The reaction NH2(surface) + 1/2 Br2(g) → Br(surface) + 1/2 N2(g) + H2(g) on GaN(10$\bar{1}$0):NH$_2$,H (one NH$_2$ per top Ga, one H per top N) with 1.0 NH$_2$ nm⁻² → Br (0.99 nm² cell) was studied in RPBE//r2SCAN+rVV10 (remark: not checked against measurements), where its mean ΔE$_{rxn}$ from zero up to this coverage equals -0.75 eV.